Calculations on the reaction O-HfCl3* + HCOOH → O-HfCl2(O2CH)* + HCl (co-reactant's ligand exchange; following O-H* + HfCl4 → O-HfCl3* + HCl; the grafted Hf is bonded to one O and one OH of the surface) on α-cristobalite SiO2(101) with single silanols (one OH per surface Si) at 4.9 per nm² (A = 1.63 nm² per surface cell) with transition-state theory on RPBE//r2SCAN+rVV10 (remark: r2SCAN+rVV10 missed its lab check on barriers; the products lie above the transition state; the saddle may be that of another motion) yield a log₁₀ of the first-order rate constant for reaction from the adsorbed state, in s⁻¹, at 300 °C of 8.3 and a log₁₀ of the first-order rate constant for reaction from the adsorbed state, in s⁻¹, at 400 °C of 9.1. With transition-state theory on rev-vdW-DF2//r2SCAN+rVV10, we obtain for the reaction Ge2H6(g) → GeH3* + GeH3* (dissociative adsorption; the two halves go to facing atoms of two dimer rows) at whichever two nearby dimer atoms give the lowest path (bare Si and bare Si) on clean Si(001)-(2×1) under +3.0% biaxial strain (A = 2.51 nm² per surface cell) (remark: r2SCAN+rVV10 missed its lab check on barriers; the path was followed in a higher electronic state) a log₁₀ of the first-order rate constant for reaction from the adsorbed state, in s⁻¹, at 800 °C of 10.0 and a log₁₀ of the first-order rate constant for reaction from the adsorbed state, in s⁻¹, at 1000 °C of 10.4. With transition-state theory on rev-vdW-DF2//r2SCAN+rVV10, we obtain for the reaction H* + H* → H2(g) (recombinative desorption) with one atom from each of two neighbouring top atoms that aren't dimerised (SiH-H and SiH-H) on H-covered Ge(001)-2×1, with its top layer of Si (A = 2.56 nm² per surface cell) (remark: r2SCAN+rVV10 missed its lab check on barriers; a lower path may exist) a log₁₀ of the first-order rate constant for barrier crossing at 300 °C, in s⁻¹ of -6.6, a log₁₀ of the first-order rate constant for barrier crossing at 400 °C, in s⁻¹ of -3.3 and a log₁₀ of the first-order rate constant for barrier crossing at 500 °C, in s⁻¹ of -0.8. Calculations on the reaction H2S(g) → SH* + H* (dissociative adsorption) at the two atoms of one dimer (bare Ge and bare Ge) on otherwise H-passivated Ge(001)-2×1 surface (A = 2.56 nm² per surface cell) with transition-state theory on HSE06-D3(BJ)//r2SCAN+rVV10 (remark: r2SCAN+rVV10 missed its lab check on barriers) yield a log₁₀ of the first-order rate constant for reaction from the adsorbed state, in s⁻¹, at 300 °C of 10.3, a log₁₀ of the first-order rate constant for reaction from the adsorbed state, in s⁻¹, at 400 °C of 10.5 and a log₁₀ of the first-order rate constant for reaction from the adsorbed state, in s⁻¹, at 500 °C of 10.7. Calculations on the reaction C2H5* → H* + C2H4(g) (β-hydride elimination; the group's β H atom goes to the Si atom that bore the alkyl) at two bonded surface atoms (Si-C2H5 and C-H) on otherwise H-covered 4H-SiC(11-20) (A = 1.07 nm² per surface cell) with transition-state theory on RPBE//r2SCAN+rVV10 (remark: not checked against measurements) yield a log₁₀ of the first-order rate constant for barrier crossing at 1100 °C, in s⁻¹ of -1.8, a log₁₀ of the first-order rate constant for barrier crossing at 1350 °C, in s⁻¹ of 0.6 and a log₁₀ of the first-order rate constant for barrier crossing at 1600 °C, in s⁻¹ of 2.4. With transition-state theory on HSE06-D3(BJ)//r2SCAN+rVV10 with a ωB97M-V cluster correction, we obtain for the etch step (*N)2(*NH)Zr(NH2) + HF(g) → (*N)2(*NH)ZrF + NH3(g) (HF replacing NH2; Zr in place of the reacting Si atom; the site also has a dative bond to *NH) on β-Si3N4(0001) with 6.0 NH2 and 6.0 NH per nm² (1.50 nm² cell) (remark: r2SCAN+rVV10 missed its lab check on barriers; a barrierless path may exist; a higher saddle may lie on the way; the products lie above the transition state; the saddle covers only a later part of the step; the saddle may be that of another motion) a log₁₀[k(25 °C)/s⁻¹] for crossing the barrier from the path's starting point of 7.9, a log₁₀[k(250 °C)/s⁻¹] for crossing the barrier from the path's starting point of 10.0 and a log₁₀[k(600 °C)/s⁻¹] for crossing the barrier from the path's starting point of 11.1.